DFT results

HSE06 hybrid DFT predicts that K2AsPH2 (space group P1) (remark: doubtful: it includes the strain energy of another functional's geometry) has an energy relative to the composition-weighted average of KPH and KAsH in their P1 forms of 4.506 meV per atom.